Calculated properties

1. Ni2Pd4Cu3In3 (P-1), (02-1) surface, no spin: DFT (r2SCAN) surface formation energy 1.28 J m⁻²